subsurface interstitial N under the Si-terminated NbSi2(10-12) surface, the most weakly bound atom of an adsorbed layer of 9.8 N atoms/nm² (10 per cell), with the others left on the surface, most stable site 2.15 to 4.3 Å deep
functional: rev-vdW-DF2
remark: the layer reconstructs the surface, and other reconstructions may be lower
height of N above the clean surface's top atoms: -2.54 Å
distance from N to the nearest Si: 1.73 Å
distance from N to the nearest Nb: 2.12 Å
distance from N to the nearest other N of the layer: 3.18 Å
Bader charge of N: -2.10 e